{"formula": "TbNiGa", "sg": "Pnma, no. 62", "case": "(100) facet, spin polarization neglected", "xc": "r2SCAN", "surface energy per unit area [J m-2]": 1.50}
{"formula": "MgAuSb", "sg": "F-43m, no. 216", "case": "(100) facet", "xc": "r2SCAN", "surface energy per unit area [J m-2]": 0.68}
{"formula": "CsTlTe5", "sg": "Cmcm, no. 63", "case": "(131) facet", "xc": "r2SCAN+rVV10", "surface energy per unit area [J m-2]": 0.28}
{"formula": "SrMg2Au4", "sg": "I4/mmm, no. 139", "case": "(312) facet", "xc": "r2SCAN", "surface energy per unit area [J m-2]": 0.87}
{"formula": "CaRhIn", "sg": "Pnma, no. 62", "case": "(112) facet", "xc": "r2SCAN", "surface energy per unit area [J m-2]": 0.99}
{"formula": "CaTiO3", "sg": "R-3c, no. 167", "case": "(10-14) facet", "xc": "r2SCAN", "surface energy per unit area [J m-2]": 1.18}
{"formula": "CoAuO2", "sg": "P63/mmc", "case": "(21-30) surface, no spin", "xc": "r2SCAN", "surface energy per unit area [J m-2]": 1.58}
{"formula": "Ca4GeO6", "sg": "R-3c, no. 167", "case": "(01-11) facet", "xc": "r2SCAN", "surface energy per unit area [J m-2]": 1.27}
{"formula": "YCoGa3Ge", "sg": "I4mm, no. 107", "case": "(116) facet, spin polarization neglected", "xc": "r2SCAN", "surface energy per unit area [J m-2]": 1.24}
{"formula": "La3Cu2In3", "sg": "Cmcm", "case": "(010) surface", "xc": "r2SCAN", "surface energy per unit area [J m-2]": 0.68}
{"formula": "LaY5Cu4", "sg": "P4/m, no. 83", "case": "(100) facet", "xc": "r2SCAN", "surface energy per unit area [J m-2]": 1.08}
{"formula": "CaCe2ThN4", "sg": "I4/mmm, no. 139", "case": "(001) facet", "xc": "r2SCAN", "surface energy per unit area [J m-2]": 0.87}
{"formula": "ZrAuIn", "sg": "F-43m, no. 216", "case": "(210) facet", "xc": "r2SCAN+rVV10", "surface energy per unit area [J m-2]": 1.99}
{"formula": "MgGa2SiN4", "sg": "Pmn2_1, no. 31", "case": "(110) facet", "xc": "r2SCAN+rVV10", "surface energy per unit area [J m-2]": 2.00}
{"formula": "Cs2SnBr6", "sg": "Fm-3m, no. 225", "case": "(331) facet", "xc": "r2SCAN", "surface energy per unit area [J m-2]": 0.10}
{"formula": "V3MoO6", "sg": "R32", "case": "(10-17) surface", "xc": "r2SCAN+rVV10", "surface energy per unit area [J m-2]": 1.96}
{"formula": "Mn3Fe3(PO4)4", "sg": "P-1, no. 2", "case": "(021) facet", "xc": "r2SCAN", "surface energy per unit area [J m-2]": 0.61}
{"formula": "CuGeAsTe", "sg": "R3m, no. 160", "case": "(10-14) facet", "xc": "r2SCAN", "surface energy per unit area [J m-2]": 0.46}
{"formula": "HfTa3C4", "sg": "Cmmm", "case": "(201) surface", "xc": "r2SCAN", "surface energy per unit area [J m-2]": 1.79}
{"formula": "Ta5W4", "sg": "I4/mmm, no. 139", "case": "(211) facet", "xc": "r2SCAN", "surface energy per unit area [J m-2]": 3.32}
{"formula": "Ba6PtAg", "sg": "P-31c, no. 163", "case": "(11-20) facet", "xc": "r2SCAN", "remark": "perhaps lowered by a distortion", "surface energy per unit area [J m-2]": 0.35}
{"formula": "MnCo8", "sg": "I4/mmm", "case": "(100) surface", "xc": "r2SCAN", "surface energy per unit area [J m-2]": 2.54}
{"formula": "CaHfS3", "sg": "Pnma", "case": "(100) surface", "xc": "r2SCAN+rVV10", "surface energy per unit area [J m-2]": 0.88}
{"formula": "AgMg2InSe4", "sg": "Cm, no. 8", "case": "(31-3) facet", "xc": "r2SCAN", "surface energy per unit area [J m-2]": 0.44}